DFT results

| Formula | Space group | Method | Remark | DOS near EF (about ±0.4 eV) [states/eV per atom] |
|---|---|---|---|---|
| C15 Cr2Nb | Fd-3m, #227 | DFT (r2SCAN) | doubtful | 0.931 |
| Sc2PBr3 | P4/mmm | DFT (r2SCAN) | - | 0.275 |